| formula | symmetry | case | method | remark | result |
|---|---|---|---|---|---|
| Ca6Sn2NF | Fm-3m | - | HSE06 hybrid DFT | - | onset of strong absorption (10 per μm) 1.379 eV; reflectance at 589 nm 34.51 %; refractive index at 589 nm 3.482; extinction coefficient at 589 nm 1.087; refractive index at 193 nm 1.020; extinction coefficient at 193 nm 1.547 |
| Sn2Ge2STe3 | No. 8 | - | HSE06 hybrid DFT | doubtful: the result may have an error that comes from the set-up or the analysis | onset of strong absorption (10 per μm) 0.802 eV; reflectance at 589 nm 72.68 %; refractive index at 589 nm 5.239; extinction coefficient at 589 nm 6.146 |
| Ga2Al3InN6 | P1 | - | DFT (PBEsol) | - | onset of strong absorption (10 per μm) 3.615 eV; reflectance at 589 nm 19.66 %; refractive index at 589 nm 2.593; extinction coefficient at 589 nm 0.010; refractive index at 193 nm 2.711; extinction coefficient at 193 nm 1.527 |
| Hg2Zn2BeTe5 | No. 6 | - | r2SCAN-L | - | onset of strong absorption (10 per μm) 1.901 eV; reflectance at 589 nm 36.89 %; refractive index at 589 nm 3.867; extinction coefficient at 589 nm 0.907; refractive index at 193 nm 1.356; extinction coefficient at 193 nm 2.305 |
| Sr2TeSe5 | No. 35 | - | B3LYP | - | onset of strong absorption (10 per μm) 2.926 eV; reflectance at 589 nm 26.73 %; refractive index at 589 nm 3.141; extinction coefficient at 589 nm 0.000; refractive index at 193 nm 1.968; extinction coefficient at 193 nm 1.645 |
| Al4CdSb2As2Se | No. 6 | - | r2SCAN meta-GGA | - | onset of strong absorption (10 per μm) 2.654 eV; reflectance at 589 nm 30.30 %; refractive index at 589 nm 3.445; extinction coefficient at 589 nm 0.118; refractive index at 193 nm 1.334; extinction coefficient at 193 nm 2.379 |
| RuAl3 | P42/mnm | - | mBJ | - | onset of strong absorption (10 per μm) 1.126 eV; reflectance at 589 nm 43.83 %; refractive index at 589 nm 4.305; extinction coefficient at 589 nm 1.585; refractive index at 193 nm 1.352; extinction coefficient at 193 nm 2.643 |
| Rh3CoAs4S4 | No. 146 | - | HLE17 | - | onset of strong absorption (10 per μm) 1.405 eV; reflectance at 589 nm 52.95 %; refractive index at 589 nm 4.830; extinction coefficient at 589 nm 2.660; refractive index at 193 nm 1.171; extinction coefficient at 193 nm 2.007 |
| HfZr3O8 | I-42m | neutral Hf interstitial, 24-atom cell | AK13 | - | onset of strong absorption (10 per μm) 1.164 eV; reflectance at 589 nm 46.16 %; refractive index at 589 nm 1.985; extinction coefficient at 589 nm 2.416; refractive index at 193 nm 2.848; extinction coefficient at 193 nm 0.692 |
| MgCa2Te2S | No. 71 | - | DSH | - | onset of strong absorption (10 per μm) 4.270 eV; reflectance at 589 nm 17.40 %; refractive index at 589 nm 2.431; extinction coefficient at 589 nm 0.000; refractive index at 193 nm 2.535; extinction coefficient at 193 nm 2.128 |
| SrCaGe4O10 | P1 | - | r2SCAN meta-GGA | doubtful | onset of strong absorption (10 per μm) 4.888 eV; reflectance at 589 nm 9.874 %; refractive index at 589 nm 1.916; extinction coefficient at 589 nm 0.000; refractive index at 193 nm 2.151; extinction coefficient at 193 nm 0.380 |
| delafossite AgAlO2 | R-3m | - | DFT (PBEsol) | - | onset of strong absorption (10 per μm) 2.831 eV; reflectance at 589 nm 21.37 %; refractive index at 589 nm 2.719; extinction coefficient at 589 nm 0.000; refractive index at 193 nm 0.929; extinction coefficient at 193 nm 0.832 |
| WTeO6 | No. 148 | - | DD-PBE0 | - | onset of strong absorption (10 per μm) 4.202 eV; reflectance at 589 nm 15.61 %; refractive index at 589 nm 2.306; extinction coefficient at 589 nm 0.000; refractive index at 193 nm 1.601; extinction coefficient at 193 nm 1.239 |
| BiLaO2IBr | No. 44 | - | r2SCAN+D3(BJ) | - | onset of strong absorption (10 per μm) 3.542 eV; reflectance at 589 nm 18.70 %; refractive index at 589 nm 2.524; extinction coefficient at 589 nm 0.000; refractive index at 193 nm 1.742; extinction coefficient at 193 nm 1.645 |
| YMoN3 | C2/c | - | DFT (PBEsol) | - | onset of strong absorption (10 per μm) 2.355 eV; reflectance at 589 nm 33.36 %; refractive index at 589 nm 3.734; extinction coefficient at 589 nm 0.020; refractive index at 193 nm 2.114; extinction coefficient at 193 nm 1.781 |
| Cu2La2SrBaS6 | No. 38 | - | r2SCAN meta-GGA | - | onset of strong absorption (10 per μm) 3.108 eV; reflectance at 589 nm 22.08 %; refractive index at 589 nm 2.772; extinction coefficient at 589 nm 0.047; refractive index at 193 nm 2.188; extinction coefficient at 193 nm 1.561 |